First-principles data

At the LAK level, Cs2HfBr5I (I4mm, no. 107) ((110)-plane biaxial strain: -1%) (remark: doubtful) shows an electron effective mass of 1.56 m₀.

At the DFT (r2SCAN) level, LuSeO3F (P-1, no. 2) ((001)-plane biaxial strain: -1.5%) shows an electron effective mass of 1.87 m₀.

According to r²SCAN+D3(BJ), Zr3S4Te2 (C2/m, no. 12) has a theoretical E_g of 0.00 eV.

At the PET-OMat-S (machine-learned potential) level, In4GaN5 (I-4) shows a cell volume per atom of 15.1 A^3/atom.

At the DFT (r2SCAN) level, 21R-carborundum shows an electron effective mass of 0.49 m₀. In the lab, SiC (α, wurtzite, P63mc) shows an electron mass of 0.6 m_e.

According to DFT (r2SCAN), ScTaC2 (Pmmn, no. 59) (-2% strain applied along the [100] axis) has a unit-cell parameter a of 3.139 angstrom, a cell parameter along the b axis of 4.541 angstrom, a unit-cell parameter c of 6.509 angstrom, a volumetric mass density of 8.946 g/cc, a mean nearest-neighbor separation of 2.212 angstrom and a shortest bond length from Sc to its first coordination sphere of 2.274 angstrom.

According to DFT (r2SCAN), NKN (Cm, no. 8) has a formation energy of -2.78 eV atom⁻¹.

At the vdW-DF-cx level, SnB2Te4 (I422, no. 97) shows a theoretical E_g of 0.61 eV.

According to MACE-MPA-0 (machine-learned potential), MgAs4O8 (P-1) (remark: doubtful: a label or description may not fit the structure that was computed) has a cell volume per atom of 15.2 A^3/atom.

According to DFT (PBEsol), Nb2InO6 (C2/m, no. 12) (at a pressure of 16 GPa) has a theoretical E_g of 0.00 eV.

According to DD-RSH-CAM, Cs2GeCl5Br (I4mm, no. 107) has a theoretical E_g of 4.80 eV.

At the SCAN level, a two-dimensional (2D) nanosheet of Sb4S3Se3 shows a directionally averaged hole effective mass (harmonic mean) of 0.341 m₀.